Calculated properties

PBEsol on HSE06 geometries run on HfSiO4 (I41/amd, #141), complex of La replacing Hf and interstitial H (La_Hf–H_i), charge +1, spin 1/2, about C1 symmetry, nucleus: Hf with 8 O at 2.03 to 2.30 Å, 2.08 Å from the atom with the most spin (remark: the defect's images may have set the spin's place; the isotropic part lacks core polarization) finished: A_iso(¹⁷⁷Hf) = -12.6 MHz, axial part (A∥ − A_iso)/2 of the ¹⁷⁷Hf hyperfine tensor = -0.44 MHz
HSE06 run on HfO2 (Pca21, #29), Zr replacing Hf (Zr_Hf), charge -1, spin 1/2, about C1 symmetry, nucleus: Hf with 7 O at 2.04 to 2.27 Å, 3.52 Å from the atom with the most spin (remark: hardly checked against measurements for such a metal; the electron may be partly the host's own; the isotropic part lacks core polarization) finished: A_iso(¹⁷⁷Hf) = 15.6 MHz, axial part (A∥ − A_iso)/2 of the ¹⁷⁷Hf hyperfine tensor = 0.42 MHz
r²SCAN on HSE06 geometries run on ordered Hf0.5Zr0.5O2 (Pc, #7), complex of Si replacing Hf and W replacing Hf (Si_Hf–W_Hf), polar orthorhombic phase, Hf and Zr in alternate (001) planes, charge +1, spin 1/2, about C1 symmetry, nucleus: Hf with 7 O at 2.02 to 2.29 Å, 3.75 Å from the atom with the most spin (remark: hardly checked against measurements for such a metal; the isotropic part lacks core polarization) finished: A_iso(¹⁷⁷Hf) = 4.32 MHz, axial part (A∥ − A_iso)/2 of the ¹⁷⁷Hf hyperfine tensor = 0.43 MHz
DD-PBE0 on HSE06 geometries run on AlN, Hf replacing Al (Hf_Al), charge -1, spin 1, about Cs symmetry, nucleus: Hf with 5 N at 2.06 to 2.80 Å, part of the defect and with the most spin (remark: hardly checked against measurements for such a metal; the ground state is unsure; the orbital term is left out, and may be large; the isotropic part lacks core polarization) finished: A_iso(¹⁷⁷Hf) = 83.0 MHz, axial part (A∥ − A_iso)/2 of the ¹⁷⁷Hf hyperfine tensor = 13.2 MHz